Computed values

ordered Na0.25Li1.75O (P-43m, cubic), +1.5% shear, axes [110] and [001] by PBE → energy relative to the unstrained cell 0.113 meV/atom, shear stress 0.257 GPa
NbSeI2, ultrathin sheet by HSE06 → calculated smallest direct gap 1.416 eV
sodium lanthanum titanate (NaLaTi2O6) (P4/mmm, tetragonal) by MACE-MPA-0 (machine-learned potential) → volume 12.0 Å³ per atom
IrWO4 (P-42_1m, tetragonal) by PBE → density of states within about 0.4 eV of the Fermi level 0.465 states/eV per atom
tin(II) oxide (SnO), ultrathin sheet, uniaxial Δa/a_0 = -0.5%, with a the shortest lattice vector by PBEsol → calculated band gap 2.99 eV
ordered Hf0.25Zr0.75O2 (Amm2, orthorhombic) by LDA → calculated smallest direct gap 4.067 eV
Re2S3Se, sheet by PBEsol (remark: doubtful) → work function 4.67 eV
gupeiite (triiron silicide) by SevenNet-0 (machine-learned potential) → lowest optical phonon at the zone centre (negative if imaginary) 179.7 cm⁻¹
cubic lanthanum(III) hydride, +1% uniaxial deformation along [110] by PBEsol → energy relative to the unstrained cell 0.073 meV/atom, uniaxial stress, positive in tension 0.550 GPa
MnP-type nickel monosilicide (Pnma, orthorhombic), +3% shear, axes [010] and [100] by r2SCAN+rVV10 → density of states within about 0.2 eV of the Fermi level 0.250 states/eV per atom
Ga3Cd2CoHo (P-4m2, tetragonal), +1.5% (001) biaxial strain by PBE → magnetic moment 0.52 μB per atom
ordered Hf0.5Ti0.5O2 (P2/c, monoclinic), uniaxial [001] strain of +1%, laterally clamped by PBE (remark: doubtful) → hole mass (harmonic mean over directions) 1.662 m_e
ordered Sn0.25Ge0.5Si0.25O2 (Pmmm, orthorhombic) by PBE+D3(BJ) → hole mass (harmonic mean over directions) 1.452 m_e
CdSiCS (P3m1, trigonal) by PBEsol → elastic constant C13 59.87 GPa, elastic constant C33 329.7 GPa, elastic constant C44 42.29 GPa, Poisson's ratio (Hill average) 0.277, longitudinal speed of sound in a polycrystal 6.450 km/s, transverse speed of sound in a polycrystal 3.583 km/s
Gd2Fe5Si8 (P-3m1) by PBE+U → magnetic moment 0.95 μB per atom
SnTiBa2O6 (P4/mmm, tetragonal) by r2SCANh → calculated smallest direct gap 3.283 eV
ordered Ta0.5Nb0.5As0.5P0.5 (Imm2, orthorhombic), under 10 GPa by PBE → longest distance from P to its first shell of neighbours 2.531 Å, change in volume -4.885 %
CuPt-ordered GaAs0.5Sb0.5 (R3m, rhombohedral), under 3 GPa by PBEsol → volume 24.5 Å³ per atom
Sc4YN5 (Immm, orthorhombic), +1.6% (001) biaxial strain by PBEsol → volume 12.1 Å³ per atom
FeBiSc2O6 (Cm, monoclinic) by B3LYP → calculated band gap 3.25 eV
GeSb2Se2Te2 (R3m, rhombohedral) by LDA (remark: doubtful: the gap is so narrow that the bands may be crossed or inverted) → calculated band gap 0.02 eV
Cd2SbI (R-3m, rhombohedral) by PBE → density 6.342 g/cm³, mean distance to the nearest neighbour 3.060 Å, lattice constant a 4.402 Å, lattice constant c 22.16 Å, mean distance from the Sb site to its 6 nearest neighbours 2.967 Å
cubic perovskite KPbBr3 (Pm-3m) by LDA → calculated smallest direct gap 1.501 eV
TiSi3C4 (P3m1, trigonal) by PET-OMat-S (machine-learned potential) → shear modulus (Hill average) 107.1 GPa, Young's modulus (Hill average) 270.0 GPa, elastic constant C11 392.7 GPa, elastic constant C12 102.3 GPa, elastic constant C13 68.80 GPa, elastic constant C33 427.6 GPa